First-principles data

## Sr3Ca5 (Cmmm)
PET-OMat-S (machine-learned potential) results
shear modulus (Hill average): 6.65 GPa
Young's modulus (Hill average): 17.24 GPa
Poisson's ratio (Hill average): 0.297

## IrRh2Pt (R-3m), (11-20) surface, 5.4 Å film
GGA-PBEsol results
surface energy: 2.91 J/m²

## ordered MoSe$_{1.25}$Te$_{0.75}$ (Pm), Se$_{Mo}$[0] center (site 3 of 4), 24-atom supercell, referenced to the pure elements
rVV10 results
defect formation energy: 3.60 eV

## Chevrel-phase Mo$_3$Te$_4$, Bi$_{Mo}$ center, 1-in-12 replacement
HSE results
remark: doubtful: it includes the strain energy of another functional's geometry
substitution energy: 2.66 eV

## KSrNb$_2$O$_6$ (Cmmm), S$_{O}$ center (site 2 of 2), 1-in-18 replacement
HSE results
density of states within about 0.4 eV of the Fermi level: 0.154 states/eV per atom

## LaRhGe (I4$_1$md), (110) facet, 7.6 Å thick
BEEF-vdW results
remark: doubtful: it includes the strain energy of another functional's geometry
surface energy: 1.09 J/m²

## SbSeCl (P63mc), As substituting for Se, 1 in 18
r²SCAN+D3(BJ) results
remark: doubtful: the moment doesn't fit the electron count, so bands are partly filled on this k-mesh
net spin moment of the cell: 0.750 μB
largest spin moment on one atom: 0.120 μB

## ZrTa$_3$Nb$_4$ (P4/mmm), v$_{Ta}$[0] center (site 2 of 3), 32 atoms per supercell
r²SCAN+D3(BJ)-ATM+SOC results
density of states within about 0.4 eV of the Fermi level: 1.226 states/eV per atom